crystal, space group, method, result
ordered Na0.5Li0.5GeF3, C2/c, r²SCAN, mean Bader effective charge QB of Na 0.91 e; mean Bader effective charge QB of Li 0.92 e; mean Bader effective charge QB of Ge 1.49 e; mean Bader effective charge QB of F -0.80 e
Y2Pt3AgAl4, P-4m2, r²SCAN, mean Bader effective charge QB of Y 1.80 e; mean Bader effective charge QB of Pt -3.18 e; mean Bader effective charge QB of Ag -1.10 e; mean Bader effective charge QB of Al 1.76 e
Sr2Au4Ga3Bi, P-4m2, r²SCAN, mean Bader effective charge QB of Sr 1.46 e; mean Bader effective charge QB of Au -0.99 e; mean Bader effective charge QB of Ga 0.32 e; mean Bader effective charge QB of Bi 0.07 e
MnRuP, P-62m, r²SCAN, mean Bader effective charge QB of Mn 0.97 e; mean Bader effective charge QB of Ru -0.24 e; mean Bader effective charge QB of P -0.73 e
Zr2NbFe5B2, P4/mbm, r²SCAN, mean Bader effective charge QB of Zr 1.57 e; mean Bader effective charge QB of Nb 0.86 e; mean Bader effective charge QB of Fe -0.49 e; mean Bader effective charge QB of B -0.78 e
Ti3Pd2Cu2As4, Pm, r²SCAN, mean Bader effective charge QB of Ti 1.44 e; mean Bader effective charge QB of Pd -0.45 e; mean Bader effective charge QB of Cu 0.04 e; mean Bader effective charge QB of As -0.87 e
Ba2AgGaN, P2_1/m, r²SCAN+rVV10, mean Bader effective charge QB of Ba 1.24 e; mean Bader effective charge QB of Ag -0.96 e; mean Bader effective charge QB of Ga 0.18 e; mean Bader effective charge QB of N -1.71 e
Mg3Ga9Al2, Immm, r²SCAN, mean Bader effective charge QB of Mg 1.54 e; mean Bader effective charge QB of Ga -0.69 e; mean Bader effective charge QB of Al 0.81 e
KYSiS4, P21, r²SCAN, mean Bader effective charge QB of K 0.86 e; mean Bader effective charge QB of Y 2.06 e; mean Bader effective charge QB of Si 2.72 e; mean Bader effective charge QB of S -1.41 e
K2Np3O8(SeO3)2, P-1, r²SCAN+U, mean Bader effective charge QB of K 0.90 e; mean Bader effective charge QB of Np 2.91 e; mean Bader effective charge QB of Se 2.09 e; mean Bader effective charge QB of O -1.05 e
Ag5In, Cmmm, r²SCAN, mean Bader effective charge QB of Ag -0.09 e; mean Bader effective charge QB of In 0.45 e
CrAu5, Amm2, r²SCAN, mean Bader effective charge QB of Cr 0.93 e; mean Bader effective charge QB of Au -0.19 e
ScFe8Al3, P3m1, r²SCAN, mean Bader effective charge QB of Sc 1.49 e; mean Bader effective charge QB of Fe -0.54 e; mean Bader effective charge QB of Al 0.96 e
Fe4CoSiB2, I4/mcm, r²SCAN, mean Bader effective charge QB of Fe 0.34 e; mean Bader effective charge QB of Co 0.10 e; mean Bader effective charge QB of Si -0.27 e; mean Bader effective charge QB of B -0.60 e
La3Cu2, P4/mbm, r²SCAN, mean Bader effective charge QB of La 0.83 e; mean Bader effective charge QB of Cu -1.25 e
SrAu2Al3, C2/m, r²SCAN, mean Bader effective charge QB of Sr 1.40 e; mean Bader effective charge QB of Au -2.88 e; mean Bader effective charge QB of Al 1.46 e
Ca3Au2Zn9, Immm, r²SCAN, mean Bader effective charge QB of Ca 1.38 e; mean Bader effective charge QB of Au -1.06 e; mean Bader effective charge QB of Zn -0.22 e
Ba2BiV3O11, P21/c, r²SCAN, mean Bader effective charge QB of Ba 1.69 e; mean Bader effective charge QB of Bi 2.09 e; mean Bader effective charge QB of V 2.23 e; mean Bader effective charge QB of O -1.11 e
Li3AlGeO5, Pna21, r²SCAN, mean Bader effective charge QB of Li 0.90 e; mean Bader effective charge QB of Al 2.56 e; mean Bader effective charge QB of Ge 2.43 e; mean Bader effective charge QB of O -1.54 e
Zr3IrS, Cmcm, r²SCAN, mean Bader effective charge QB of Zr 1.45 e; mean Bader effective charge QB of Ir -2.64 e; mean Bader effective charge QB of S -1.69 e
BaNbRuAs2, I-4m2, r²SCAN, mean Bader effective charge QB of Ba 1.33 e; mean Bader effective charge QB of Nb 1.26 e; mean Bader effective charge QB of Ru -0.45 e; mean Bader effective charge QB of As -1.07 e
TiPdAl2, P4/mmm, r²SCAN, mean Bader effective charge QB of Ti 0.78 e; mean Bader effective charge QB of Pd -1.88 e; mean Bader effective charge QB of Al 0.55 e
CrPd3Pt12, P4/mmm, r²SCAN, mean Bader effective charge QB of Cr 1.22 e; mean Bader effective charge QB of Pd 0.18 e; mean Bader effective charge QB of Pt -0.15 e
NiIrPt2, R3m, r²SCAN, mean Bader effective charge QB of Ni 0.40 e; mean Bader effective charge QB of Ir -0.12 e; mean Bader effective charge QB of Pt -0.14 e